Compound, Space group, Theory, Remark, Calculated bandgap [eV]
Ca1 S4 Ti2, C2/m, DFT (r2SCAN), -, 0.00
F6 Ni1 Zr1, Fm-3m, hybrid DFT (HSE06), -, 6.62
Mo1 N1 Ta1, P4/nmm, hybrid DFT (HSE06), -, 0.00
Br4 Nb1 Rb1 S1, C2, hybrid DFT (HSE06), -, 2.59
La1 S3 Y2, Immm, DFT (r2SCAN), -, 0.00
Ba2 Br1 O3 Tl1, P4/nmm, hybrid DFT (HSE06), -, 1.02
Ac2 Br1 N1 O1, I-4m2, hybrid DFT (HSE06), -, 1.77
C10H6O2S2, P21/c, hybrid DFT (HSE06), -, 2.81
Co3 Cu3 O16 Te2, P1, hybrid DFT (HSE06), -, 1.45
Hf1 Mn2 Se6, C2/m, r2SCAN+rVV10, -, 0.24
Ag1 Nd1 S3 Sr1, C2/m, DFT (r2SCAN), 4f levels left out, 1.14
Bi1 Ga4 Sb2 Te1, I-42m, r2SCAN+rVV10, -, 0.00
Cu1 Sb1 Sn1 Te3, P2₁/m, hybrid DFT (HSE06), -, 0.00
Eu3B8O16, P-1, DFT (r2SCAN), -, 0.00
Se2 Te1, P2₁, hybrid DFT (HSE06), -, 1.36
Ag3 F7 Hf1, Cm, hybrid DFT (HSE06), -, 3.49
Rb2MoCl2F4, C2/m, hybrid DFT (HSE06), -, 2.61
C₁₄H₁₂Br₂S₃, P2₁2₁2, hybrid DFT (HSE06), -, 4.50
Ag3 Mn1 O4, C2/c, hybrid DFT (HSE06), -, 1.48
Dy1 Te2 Tl1, R-3m, hybrid DFT (HSE06), 4f levels left out, 0.95
O6 Pu1 Se2, P2₁/c, hybrid DFT (HSE06), -, 2.72
Zr2Pd2GaBi, I-42d, hybrid DFT (HSE06), -, 0.65
P6 Sr3 U1 Y2, C2/m, hybrid DFT (HSE06), -, 1.39
Cu2 Si4 Ta1 Ti1, P4mm, DFT (r2SCAN), -, 0.00